First-principles data

RPBE predicts that the Ti vacancy on Al/Ti-terminated D022 Al3Ti(112) (ideal bulk termination) (remark: not checked against measurements; uses lower magnetic states in which it wasn't relaxed; this ideal face wouldn't be stable in equilibrium) has an effective formation energy (against the bulk, stoichiometric crystal at 300 °C) of 0.03 eV.
RPBE gives the Al vacancy on Al-terminated L10 TiAl(111) (lowest-energy termination, no surface reconstruction) (remark: not checked against measurements; a lower form of the defect may exist; may include the magnetism of the slab's underside; uses lower magnetic states in which it wasn't relaxed; this ideal face wouldn't be stable in equilibrium) an effective formation energy (against the bulk, stoichiometric crystal at 300 °C) of -0.17 eV.